| Compound | Symmetry | Case | Method | Remark | Result |
|---|---|---|---|---|---|
| β-Si3N4(0001) with 6.0 Cl and 6.0 NH per nm² | - | band of the bend of NH bonded to two Si (mixed with the antisymmetric Si-N stretch of NH bonded to two Si; 9 modes per cell), simulation cell of 1.5 nm² | DFT (PBEsol) | such values missed their lab check in r2SCAN+rVV10 | intensity-weighted mean harmonic frequency 1139 cm⁻¹ |
| gaseous MoO2Br2 | - | name: dibromodioxomolybdenum | ωB97M-V without VV10//ωB97X-D3(BJ) | - | dipole moment 1.26 D |
| SiH(CH3)2 adsorbed on the Ir(111) surface | - | - | rev-vdW-DF2 | some starts fell apart, so it may be short-lived | closest Si(ads)–Ir(surf) contact 2.42 Å; intra-adsorbate C–Si bond length 1.89 Å; intra-adsorbate Si–H bond length 1.51 Å |
| InGaZnO4 in the amorphous state | - | O atom (neighbours Ga at 1.86 Å (which has 4 O), In at 2.15 Å (6 O), In at 2.16 Å (5 O); 2.57 Å from the defect) at interstitial H (charge -1; as H on metal; nearest metals Zn at 1.7 Å, Ga at 1.7 Å, Ga at 3.1 Å, In at 3.4 Å and In at 3.4 Å) | DFT (r2SCAN) | such values missed their lab check; a learned potential made the glass; usually not the lowest form at this charge; includes a lasting rearrangement of the glass | NQCC C_Q for ¹⁷O 3.80 MHz; electric field gradient asymmetry parameter 0.45 |
| Ru(0001), with a quarter layer of O in hcp hollows (2×2) | - | Cl atom (bonded to Mo, and to Ru of the surface; one of 2 alike) of intact adsorbed MoCl5, coverage 0.99 per nm² | r2SCAN ΔSCF on r2SCAN+rVV10 geometries | not checked against measurements; at best metastable, as a reacted form is lower | BE(Cl 2p3/2) + Φ(adsorbate-free surface) − BE(Cl 2p3/2, Cl bonded to H in HCl gas) -4.12 eV; ΔBE_initial(Cl 2p3/2) vs. Cl bonded to H in HCl(g), with Φ of the adsorbate-free surface added 0.12 eV; core-hole screening part of the Cl 2p3/2 CLS relative to Cl bonded to H in an isolated HCl molecule, with the pre-adsorption surface work function added to the binding energy -4.24 eV |
| OH-terminated amorphous SiO2 (4.1 OH nm⁻²) | - | reaction [C2H2N3]* + Ru(tmm)(CO)3 → [C2H2N3]Ru(tmm)(CO)2* + CO (Ru(tmm)(CO)3 = tricarbonyl(trimethylenemethane)ruthenium) at a full inhibitor layer of 1,2,4-triazole (bound by triazole + OH* → C2H2N3* + H2O; 3.4 per nm²), supercell area of 1.45 nm² | rev-vdW-DF2//r2SCAN+rVV10 | not checked against measurements; one patch of a glass that a learned potential made; the slab has a lower form | reaction energy before product desorption, relative to the separated reactants 0.43 eV; E(separated products) − E(separated reactants) 0.59 eV |
| one Ag atom on free-standing pristine graphene, at 4% biaxial tension | - | at the transition state for passing through | r2SCAN+rVV10 | - | normal distance to the central plane of the 2D layer 0.51 Å; net atomic charge of Ag from Bader analysis 0.58 e; Hirshfeld magnetic moment of Ag 0.10 μB; total spin moment M_tot 1 μB; minimum Ag–C separation 2.03 Å; deformation energy of the sheet 12.35 eV |
| organosilicate glass (SiCOH) with two methyl groups to three Si (modelled as Si27C18O45H54) | - | reaction Si-O + HBr → Si-Br + H-O of one molecule with one Si-O bond, at one 1.61 Å bond picked as typical, with the attacked Si bonded to 4 O, and the leaving O to 2 Si at an angle of 145° to the bond | r2SCAN+rVV10 | barely checked against measurements; the glass is a bond-switching model; probably about 0.2 eV too low, to judge by coupled cluster on molecules | transition-state energy relative to the gas-phase molecule and pristine glass 1.26 eV; Ea (from the molecule's lowest state next to the bond) 1.69 eV |
| F⁻-assisted Si–Ge bond oxidation by H2O2 in water for the Si(GeH3)(OH)2-GeH3 cluster model of SiGe | - | microsolvated by 3 additional waters, 1 M etchant with its components preassociated, oxidation via a stepwise route | LC-ωPBE-D3(BJ)/SMD//B3LYP-D4 | this method missed its lab check | complexation free energy at 25 °C (reactant complex minus separated reactants) 8.0 kJ/mol; Gibbs free energy of the first transition state (Si-F bond formation) relative to the separated reactants at 25 °C 35.9 kJ/mol; ΔG(INT1, adduct) at 25 °C relative to separated reactants 24.2 kJ/mol; ΔG of the second intermediate vs. separated reactants (bond broken, new group bound to the center, 25 °C) 21.3 kJ/mol; Gibbs energy of the third transition state relative to the separated reactants (Ge-O forms, O-O breaks and 2 H transfers, 25 °C) 91.1 kJ/mol; free energy of the product complex with respect to the isolated reactants at 25 °C -448.1 kJ/mol |
| HfO2 | Pca21 | N on O's site next to a vacancy of O, charge 0, spin 1/2, on the O site with 3 Hf at a mean 2.10 Å and the O site with 4 Hf at a mean 2.18 Å, about C1 symmetry, nucleus: N with 4 Hf at 2.07 to 2.21 Å, part of the defect, 4.47 Å from the atom with the most spin | hybrid DFT (HSE06) | the electron may be partly the host's own; the sign means little, as η is near 1 | ¹⁴N NQCC -0.75 MHz; asymmetry parameter η 0.93 |
| *HCOOH → *CHOH + *O on CO*-precovered Rh(111), 9.9 CO* nm⁻² | - | A = 1.01 nm² | harmonic transition-state theory on RPBE//rev-vdW-DF2 | the barrier may be too high, as the path starts above the reactants' lowest state | log10 of the backward rate constant in site⁻¹ s⁻¹ at 300 °C and unit coverages 5.0; log10 γ (reaction probability per gas-phase collision with the surface, no blocking by the layer, 300 °C) -28.3 |
| Al(C2H5)2(dmap) adsorbed on Al-terminated θ-CuAl2(001) | - | dmap: 1-dimethylamino-2-propoxide | rev-vdW-DF2 | - | intra-adsorbate C–O bond length 1.45 Å; r_max(C–N), adsorbate-internal bonds 1.49 Å |
| 4H-SiC(0001), with one OH on each top Si atom | - | reaction O-H* + MoO2Cl2 → O-MoO2Cl* + HCl (first ligand exchange), surface supercell of 0.98 nm² | transition-state theory on r2SCAN+rVV10 | this method missed its lab check on barriers; a higher saddle may lie on the way; on the hexagonally stacked one of this polytype's two terraces | log10 of the reaction rate per free site in s⁻¹ from the gas at 1 Torr and 100 °C -4.0; log10 of the reaction rate per free site in s⁻¹ from the gas at 1 Torr and 200 °C -3.4; log10 of the reaction rate per free site in s⁻¹ from the gas at 1 Torr and 300 °C -3.0; log10 of the reaction rate per free site in s⁻¹ from the gas at 1 Torr and 400 °C -2.6; log10 k (s⁻¹) for barrier crossing from the adsorbed state, 100 °C 2.4; log10 k (s⁻¹) for barrier crossing from the adsorbed state, 200 °C 4.1 |
| amorphous mixed oxide of indium, gallium and zinc in the atomic proportions 3:1:2 | - | O atom (bonded to 1 In, 1 Ga and 2 Zn; 2.85 Å from the defect) at interstitial H (charge -1; as H on metal; nearest metals Zn at 1.8 Å, In at 1.9 Å, In at 2.8 Å, Zn at 3.1 Å and Ga at 3.3 Å) | LAK on r2SCAN geometries | such values missed their lab check; a learned potential made the glass; usually not the lowest form at this charge | NQCC C_Q for ¹⁷O 2.68 MHz |
| bare Pt(111) slab | - | reaction Ru(tmm)(CO)3 → Ru(tmm)(CO)2* + CO* (Ru(tmm)(CO)3 = tricarbonyl(trimethylenemethane)ruthenium) at a full inhibitor layer of trimethoxy(propyl)silane (bound by Si(nPr)(OMe)3 → SiC6H15O3* + ½ H2; 1.8 per nm²), supercell area of 1.67 nm² | rev-vdW-DF2//r2SCAN+rVV10 | not checked against measurements; the inhibitors move aside, over an unknown barrier | reaction energy before product desorption, relative to the separated reactants -0.38 eV |
| Si(100)-2×1:H, with a single H on every dimer atom | - | reaction Si-H* + MoCl5 → Si-MoCl4* + HCl at a full inhibitor layer of butylphosphonic acid (bound by BuPO3H2 + H* → PC4H10O3* + H2; 5.1 per nm²), 1.18 nm² slab cell, gas phase at 10 Pa | transition-state theory on rev-vdW-DF2//r2SCAN+rVV10 | not checked against measurements; a surface atom is drawn up, over an unknown barrier; from a constrained structure, not a true saddle; its electronic state is in doubt; other bonds change too; the final products' energy is unknown; with estimated vibrations | base-10 logarithm of the per-site net rate in s⁻¹ at 250 °C, assuming no competing reactions -33.4; base-10 logarithm of the per-site net rate in s⁻¹ at 400 °C, assuming no competing reactions -26.0; base-10 logarithm of the per-site net rate in s⁻¹ at 550 °C, assuming no competing reactions -21.2 |